Simulation summary

Crystal, Symmetry, Case, Theory, Remark, Result
K3Cl2Br, P-3m1, +2% biaxial strain in the (0001) plane, PBE, -, hole mass (harmonic mean over directions) 1.419 m_e
SnSi3O8, Immm, -, BLYP, -, hole mass (harmonic mean over directions) 1.477 m_e
orthorhombic Al2InP3, "Cmc2_1, no. 36", -2.25% biaxial strain in the (001) plane, GLLB-SC, -, hole mass (harmonic mean over directions) 0.421 m_e
monoclinic HfO8TiZr2, "Cm, no. 8", -, SCAN, -, hole mass (harmonic mean over directions) 3.416 m_e
Y2InGaO6, P-6m2, "+2% uniaxial strain along [11-20], other dimensions held", PBEsol, -, "hole mass (harmonic mean over directions) 1.163 m_e; energy relative to the unstrained cell 3.819 meV/atom; uniaxial stress, positive in tension 4.577 GPa"
monoclinic AlLuO3, "C2/m, no. 12", at 4 GPa, PBE, doubtful, hole mass (harmonic mean over directions) 1.253 m_e
SrPbZr2O6, I4mm, on the lattice of SrPbTi2O6, optB88-vdW, doubtful, hole mass (harmonic mean over directions) 0.798 m_e
chalcopyrite BeN2Si, -, -0.8% uniaxial strain along [001], PBEsol, -, "hole mass (harmonic mean over directions) 0.770 m_e; energy relative to the unstrained cell 0.520 meV/atom; uniaxial stress, positive in tension -2.385 GPa"
monoclinic GePSe3, "C2/m, no. 12", on the lattice of SnPSe3, rev-vdW-DF2, -, hole mass (harmonic mean over directions) 0.614 m_e
rhombohedral LiNbO3, "R3c, no. 161", "-3% uniaxial strain along [1-100], other dimensions held", r²SCAN+D3(BJ), -, hole mass (harmonic mean over directions) 1.903 m_e
tetragonal Ba2O6TiZr, "P4/mmm, no. 123", -1% biaxial strain in the (110) plane, PBEsol, doubtful, hole mass (harmonic mean over directions) 1.276 m_e
In2AlN3, P-3m1, -, PBE, -, hole mass (harmonic mean over directions) 0.648 m_e
tetragonal O6SnSr2Ti, "I4/m, no. 87", -3% biaxial strain in the (100) plane, optB88-vdW, doubtful, hole mass (harmonic mean over directions) 1.684 m_e
Pb2ZrSnO6, Fm-3m, -, PBE, doubtful, hole mass (harmonic mean over directions) 1.585 m_e
monoclinic HfO2, P21/c, -1.5% biaxial strain in the (100) plane, PBE, doubtful, hole mass (harmonic mean over directions) 2.419 m_e
tetragonal Br3Cl3Cs2Pb2, "P-4m2, no. 115", +1% biaxial strain in the (001) plane, PBE, -, "hole mass (harmonic mean over directions) 0.203 m_e; mean in-plane stress, positive in tension 0.479 GPa"
cubic Al3As4Ga, "P-43m, no. 215", +1.5% biaxial strain in the (111) plane, PBEsol+D3(BJ), -, hole mass (harmonic mean over directions) 0.157 m_e
hexagonal CO2, "P6_222, no. 180", -, PBEsol, doubtful, hole mass (harmonic mean over directions) 1.742 m_e
GeSi2O6, C2, -, mBJ, doubtful, hole mass (harmonic mean over directions) 3.972 m_e
trigonal AgAlS2, "P3m1, no. 156", +2% uniaxial strain along [1-100], PBEsol, doubtful, hole mass (harmonic mean over directions) 0.688 m_e
SnPbHf2O6, Amm2, -1% biaxial strain in the (010) plane, LDA, -, "hole mass (harmonic mean over directions) 0.515 m_e; energy relative to the unstrained cell 2.329 meV/atom; mean in-plane stress, positive in tension -2.477 GPa"
Zn2STe, Cm, -, PBEsol, -, hole mass (harmonic mean over directions) 0.247 m_e
triclinic Ba4Hf3S12Zr, "P-1, no. 2", "-3% uniaxial strain along [001], other dimensions held", r²SCAN, -, "hole mass (harmonic mean over directions) 0.406 m_e; energy relative to the unstrained cell 11.36 meV/atom; uniaxial stress, positive in tension -4.992 GPa"
tetragonal GeO2Zn, "P4/nmm, no. 129", -, rev-vdW-DF2, doubtful, hole mass (harmonic mean over directions) 0.930 m_e